Computed values

Task: estimate the r2SCAN+rVV10 with HSE06 band edges result for Ga$_{2}$AsP(100) [zincblende (110)] grown on KZnF$_{3}$(110).
Answer: band offset VBM(Ga$_{2}$AsP) − VBM(KZnF$_{3}$) 3.64 eV and band offset CBM(Ga$_{2}$AsP) − CBM(KZnF$_{3}$) -0.982 eV